Calculated properties

| Crystal | Symmetry | System | Method | Remark | Harmonic wavenumber [cm-1] |
|---|---|---|---|---|---|
| α-cristobalite SiO2(101) with 4.9 single silanols per nm² | - | band of the O-H stretch of hydrogen-bonded OH bonded to Si (the higher in wavenumber of 2 such; one mode per cell) at the reacting site after the step O-H* + SiMe3(NEt2) → O-SiMe2(NEt2)* + CH4, 1.6 nm² cell | rev-vdW-DF2 | such values missed their lab check in r2SCAN+rVV10; the product may have lower forms | 3385 |
| 4H-SiC | P6₃mc | complex of a carbon-on-silicon antisite and an oxygen substitutional on carbon (CSi–OC), 4H polytype, charge +1, Cs symmetry, local vibrational mode: the 3rd highest of 3, mostly of atoms other than the defect's C and O, in a phonon gap | RPBE at r2SCAN's lattice | its lab check passed, but had no case like this | 696 |